Calculated properties

Compound & System & Functional & Remark & Result \\
\hline
O-site N in amorphous In-Zn mixed oxide ([In]:[Zn] = 5:1) & at an O site originally bonded to Zn at 2.04 Å, In at 2.27 Å, In at 2.32 Å, In at 2.43 Å, In at 2.53 Å & DD-PBE0 & a learned potential made the glass; not checked against measurements, and a related check on crystals missed; one site in one model & E$_{CBM}$ - E(+1/−1) 0.59 eV; E(+1/−1) - E$_{VBM}$ 1.94 eV \\
substitutional N at the O site in a-InGaZnO with In:Ga:Zn = 1:3:2 & oxygen site, original nearest neighbors: Ga 1.87 Å, In 2.07 Å, In 2.07 Å & HISS & a learned potential made the glass; not checked against measurements, and a related check on crystals missed; a single hole may be bound too weakly; one site in one model & E$_{CBM}$ - E(+1/0) 2.71 eV; E$_{CBM}$ - E(0/−1) 0.73 eV; E(+1/0) - E$_{VBM}$ 1.04 eV; E(0/−1) - E$_{VBM}$ 3.02 eV \\
fluorine-on-oxygen substitutional defect in InGaZnO$_{4}$ (amorphous, low density, 5.24 g/cm³) & O site, d(Zn–O) = 1.86, 1.89 Å and d(In–O) = 2.05 Å in the defect-free cell & HSE06 (relaxed in HSE06) & a learned potential made the glass; not checked against measurements; one site in one model; includes a lasting rearrangement of the glass & E$_{CBM}$ - E(+1/−1) -0.57 eV \\
Cl on O's site in amorphous In-Ga-Zn oxide (In:Ga:Zn = 1:4:1) & at an O site originally bonded to Ga at 1.88 Å, Ga at 1.89 Å, Ga at 2.00 Å & DD-PBE0 & a learned potential made the glass; not checked against measurements; one site in one model; may include the glass's own relaxation; the ion has left its site, so it's more like an interstitial near a neutral vacancy; includes a lasting rearrangement of the glass & E$_{CBM}$ - E(+1/−1) 0.19 eV \\
N on O's site in amorphous In-Ga-Zn oxide (In:Ga:Zn = 5:1:3) & at an O site originally bonded to Zn at 1.99 Å, In at 2.08 Å, Zn at 2.12 Å, In at 2.19 Å & HISS & a learned potential made the glass; not checked against measurements, and a related check on crystals missed; a single hole may be bound too weakly; one site in one model; may include the glass's own relaxation & E$_{CBM}$ - E(+1/0) 0.99 eV; E$_{CBM}$ - E(0/−1) 0.92 eV; E(+1/0) - E$_{VBM}$ 2.09 eV; E(0/−1) - E$_{VBM}$ 2.15 eV \\
F on O's site in amorphous In-Zn oxide (In:Zn = 1:2) & at an O site originally bonded to Zn at 1.95 Å, Zn at 2.03 Å, In at 2.12 Å, In at 2.51 Å & HISS & a learned potential made the glass; not checked against measurements; one site in one model & E$_{CBM}$ - E(+1/−1) -0.74 eV \\
V_O in a-In-Zn-O (In:Zn = 1:3) & average over sites & HSE06 (relaxed in HSE06) & a learned potential made the glass; not checked against measurements; the RPA puts such levels lower in energy; leaves out sites that trap nothing, so probably too deep for the whole film; some of its traps are shallow in r2SCAN, and may ionise in a larger cell & E$_{CBM}$ - E(+2/0) -0.28 eV; energy separation E$_{C}$ − E$_{T}$ for the +2/0 transition, each charge state having made any downhill hop -0.39 eV; E$_{CBM}$ − E(+2/0) with both charge states at the same site -0.12 eV \\
substitutional N at the O site in a-InGaZnO with In:Ga:Zn = 2:3:1 & at an O site with original Ga–O bonds of 1.94 and 2.06 Å and In–O bonds of 2.23 and 2.37 Å & HISS & a learned potential made the glass; not checked against measurements, and a related check on crystals missed; a single hole may be bound too weakly; one site in one model & E$_{CBM}$ - E(+1/0) 0.66 eV; E$_{CBM}$ - E(0/−1) 1.53 eV; E(+1/0) - E$_{VBM}$ 2.81 eV; E(0/−1) - E$_{VBM}$ 1.94 eV \\
O vacancy filled by one H in amorphous In-Sn-Zn oxide, In:Sn:Zn atomic ratio 3:1:2 & average over sites & HISS & a learned potential made the glass; not checked against measurements; some of its traps are shallow in r2SCAN, and may ionise in a larger cell & E$_{CBM}$ - E(+1/−1) -0.72 eV; energy separation E$_{C}$ − E$_{T}$ for the +1/-1 transition, each charge state having made any downhill hop -0.75 eV \\
substitutional Cl at the O site in a-InGaZnO with In:Ga:Zn = 2:1:2 & at an O site with original Zn–O bonds of 2.03 and 2.08 Å and In–O bonds of 2.11 and 2.25 Å & HISS & a learned potential made the glass; not checked against measurements; one site in one model; includes a lasting rearrangement of the glass & E$_{CBM}$ - E(+1/−1) -0.71 eV \\
O-site N in amorphous Ga-Zn mixed oxide ([Ga]:[Zn] = 1:5) & 4-site average, replaced O surrounded by 1 Ga and 3 Zn & HSE & a learned potential made the glass; not checked against measurements, and a related check on crystals missed; the RPA puts such levels lower in energy & E$_{CBM}$ - E(+1/−1) 1.19 eV \\
N on O's site in amorphous In-Ga-Zn oxide (In:Ga:Zn = 4:2:3) & at an O site originally bonded to Ga at 1.82 Å, Zn at 1.97 Å, Zn at 2.02 Å, In at 2.26 Å & r²SCAN & a learned potential made the glass; not checked against measurements, and a related check on crystals missed; the RPA puts such levels lower in energy; one site in one model & E$_{CBM}$ - E(+1/−1) 0.70 eV \\